Calculated properties

monoclinic ordered InAs0.75P0.25 in Cm | HSE06 | ΔE_mix vs. P63mc InP and P63mc InAs: 4.839 meV atom⁻¹